First-principles data

ωB97M-V/SMD//B3LYP-D4 with no outer waters and a literature proton hydration energy gives the aqueous equilibrium [MoO2(C2H3O2)(C2H4O2)(OH)(H2O)] ⇌ [MoO3(C2H3O2)(C2H4O2)]⁻ + H2O + H⁺ (ligand, in any protonation state: acetate) (remark: this method missed its lab check; the method's mean absolute error on like measurements is 4.1 log units) a pK_a at 25 °C of -2.7 and a standard reaction free energy ΔG° at 25 °C of -15.3 kJ/mol.
ωB97M-V/C-PCM//B3LYP-D4 with no outer waters and a literature proton hydration energy gives H⁺ release from aqueous [Fe(C2HO4)(H2O)4]⁺ to form dissolved [Fe(C2O4)(H2O)4] (ligand, in any protonation state: oxalate) (remark: the same calculation in ωB97M-V/SMD missed its lab check) a pK_a at 25 °C of 0.6.